Computed values

## BiNb9O25 [I-4]
DFT (r2SCAN) results
density: 4.96 g/cm³
energy above competing phases: 52 meV/atom
cohesive energy: 6.40 eV/atom